Computed values

## Rh(111) on WO3(001) (monoclinic tungsten trioxide structure)
r2SCAN+rVV10 with HSE06 band edges results
E_c − E_F at the interface: 0.353 eV

## tetragonal niobium phosphide (101) on cubic indium phosphide (110)
r2SCAN+rVV10 with HSE06 band edges results
remark: this method failed a lab check: a barrier's change between two metals on one substrate
E_c − E_F at the interface: 0.247 eV
E_F − E_v at the interface: 1.14 eV

## R-3m SrZrN2(10-14) on P42/mnm MgF2(100)
r2SCAN+rVV10 results
work of separation: 0.583 J/m^2
minimum interfacial distance: 2.11 Å
interface dipole potential: -1.45 eV

## orthorhombic gold(III) oxide (010)/tetragonal copper gallium sulfide (110) interface
r2SCAN+rVV10 results
work of separation: 2.38 J/m^2
minimum interfacial distance: 1.89 Å
interface dipole potential: 0.494 eV

## R-3m AgScO2(0001) on P63mc ZnO(0001)A
r2SCAN+rVV10 with HSE06 band edges results
barrier height for holes going from AgScO2 to ZnO: 0.240 eV
barrier height for electrons going from ZnO to AgScO2: 1.24 eV

## Na(110) on Sr-ended SrHfO3(010) (orthorhombic perovskite structure)
r2SCAN+rVV10 results
remark: this method failed a lab check: a work of adhesion's change between two substrates
work of separation: 0.550 J/m^2
work of adhesion (capped at twice the metal surface energy): 0.526 J/m^2
wetting angle: 0 deg

## Ta3Sb on amorphous zirconia
r2SCAN results
remark: a learned potential made the glass; this method failed a lab check: effective work function on HfO₂
Φ_m,eff: 4.14 eV

## orthorhombic barium metasilicate (001)/rhombohedral LaCuO2(11-20) interface
r2SCAN+rVV10 results
work of separation: 0.734 J/m^2
minimum interfacial distance: 2.53 Å
interface dipole potential: -0.449 eV

## GaSb/InAs0.875P0.125 on GaSb(001)
HSE06 + spin-orbit coupling results
barrier height for electrons going from GaSb to InAs0.875P0.125: -0.828 eV
barrier height for holes going from GaSb to InAs0.875P0.125: 0.583 eV
calculated band gap E_g of GaSb: 0.589 eV
calculated band gap E_g of InAs0.875P0.125: 0.344 eV

## In0.75Al0.125Ga0.125As0.5625P0.4375–In0.875Ga0.125As0.6875P0.3125 heterointerface, strained to InP (001)
HSE06 + spin-orbit coupling results
barrier height for electrons going from In0.75Al0.125Ga0.125As0.5625P0.4375 to In0.875Ga0.125As0.6875P0.3125: -0.229 eV
barrier height for holes going from In0.75Al0.125Ga0.125As0.5625P0.4375 to In0.875Ga0.125As0.6875P0.3125: -0.177 eV
calculated band gap E_g of In0.75Al0.125Ga0.125As0.5625P0.4375: 1.07 eV
calculated band gap E_g of In0.875Ga0.125As0.6875P0.3125: 0.668 eV

## Im-3m Ir3Ge7(100) on I-42m Cu2CdGeTe4(001)
r2SCAN+rVV10 results
remark: this method failed a lab check: work of separation
work of separation: 1.06 J/m^2

## cobalt aluminide on gallium arsenide (110)
r2SCAN with HSE06 band edges results
remark: this method failed a lab check: a barrier's change between two contacts on one III–V crystal; this method failed a lab check: a barrier's change between two nitrides or other such compounds on Si or Ge
E_c − E_F at the interface: 0.491 eV
E_F − E_v at the interface: 0.735 eV
lab value: CoAl on GaAs: Schottky barrier for electrons 0.76 eV (n-type)

## cubic gadolinium antimonide (100)/cubic lead sulfide (100) interface, fit 2
r2SCAN+rVV10 results
minimum interfacial distance: 2.86 Å
interface dipole potential: 0.174 eV

## trigonal CaMg2Bi2(10-11) on tetragonal barium tungstate (101), fit 2
r2SCAN+rVV10 with HSE06 band edges results
barrier height for holes going from CaMg2Bi2 to BaWO4: 5.56 eV
barrier height for electrons going from BaWO4 to CaMg2Bi2: -0.0886 eV

## Fm-3m Cu(111) on P21/m ZrSe3(001)
r2SCAN+rVV10 with HSE06 band edges results
remark: this method failed a lab check: a barrier's change between two metals on one substrate
E_c − E_F at the interface: 0.117 eV
E_F − E_v at the interface: 0.830 eV

## tetragonal Bi2OS2(001)/tetragonal barium orthostannate (001) interface
r2SCAN+rVV10 results
work of separation: 0.737 J/m^2
minimum interfacial distance: 2.94 Å
interface dipole potential: 1.90 eV

## Os on AlP(001)
r2SCAN results
interface energy E_int: 1.87 J/m^2

## cubic vanadium(100)/tetragonal TaMoN(001) interface
r2SCAN+rVV10 results
work of separation: 4.99 J/m^2
minimum interfacial distance: 1.95 Å
contact potential: 1.00 eV

## In0.125Ga0.875As0.8125Sb0.1875–In0.6875Al0.3125P heterointerface, strained to InP (001)
HSE06 + spin-orbit coupling results
barrier height for electrons going from In0.125Ga0.875As0.8125Sb0.1875 to In0.6875Al0.3125P: 0.545 eV
barrier height for holes going from In0.125Ga0.875As0.8125Sb0.1875 to In0.6875Al0.3125P: 0.705 eV
calculated band gap E_g of In0.125Ga0.875As0.8125Sb0.1875: 0.585 eV
calculated band gap E_g of In0.6875Al0.3125P: 1.83 eV

## hexagonal AuSn(10-10)/tetragonal MnGa(001) interface
r2SCAN+rVV10 results
work of separation: 2.43 J/m^2
minimum interfacial distance: 2.66 Å

## P-6m2 WC(10-10) on Fm-3m MgS(100)
r2SCAN+rVV10 with HSE06 band edges results
remark: this method failed a lab check: a barrier's change between two metals on one substrate
E_c − E_F at the interface: 1.74 eV
E_F − E_v at the interface: 2.10 eV

## hexagonal yttrium indium oxide (11-20)/triclinic Nb2Se9(010) interface
r2SCAN+rVV10 results
work of separation: 0.776 J/m^2
minimum interfacial distance: 1.75 Å
interface dipole potential: -1.13 eV

## Immm Ti3B4(001) on P-31m Ta2N(10-10)
r2SCAN+rVV10 results
work of separation: 3.47 J/m^2
minimum interfacial distance: 2.13 Å
contact potential: -0.668 eV

## tetragonal tungsten monoboride (001)/hexagonal magnesium(10-10) interface
r2SCAN+rVV10 results
work of separation: 2.46 J/m^2
minimum interfacial distance: 2.17 Å
contact potential: 1.04 eV

## cubic palladium(111)/tetragonal magnesium antimonate (001) interface
r2SCAN+rVV10 results
remark: this method failed a lab check: work of separation
work of separation: 2.21 J/m^2

## hafnium nitride iodide/tin monosulfide vdW heterojunction
r2SCAN+rVV10 with HSE06 band edges results
remark: this method failed a lab check: barrier for holes
barrier height for holes going from SnS to HfNI: 0.203 eV

## cubic titanium nitride (100) on cubic cadmium selenide (100)
r2SCAN+rVV10 with HSE06 band edges results
remark: this method failed a lab check: a barrier's change between two metals on one substrate
E_c − E_F at the interface: -0.362 eV
E_F − E_v at the interface: 1.75 eV

## cubic lanthanum dihydride (111)/cubic TbMg(111) interface
r2SCAN+rVV10 results
work of separation: 1.32 J/m^2
minimum interfacial distance: 2.18 Å
contact potential: -0.215 eV

## I4/mmm In(110) on Pm-3m ScPt(110)
r2SCAN+rVV10 results
work of separation: 1.75 J/m^2
minimum interfacial distance: 2.84 Å
contact potential: 0.455 eV

## rhombohedral Sr3P2O8(0001)/tetragonal bismuth oxychloride (001) interface
r2SCAN+rVV10 results
work of separation: 0.274 J/m^2
minimum interfacial distance: 3.17 Å
interface dipole potential: -0.220 eV

## trigonal Zr5Te6(11-20)/rhombohedral Sb2Te2Se(0001) interface
r2SCAN+rVV10 results
remark: this method failed a lab check: work of separation
work of separation: 0.649 J/m^2

## trigonal CaMg2Bi2(0001)/orthorhombic Cs2Se3(110) interface
r2SCAN+rVV10 results
work of separation: 0.453 J/m^2
minimum interfacial distance: 2.61 Å
interface dipole potential: 0.463 eV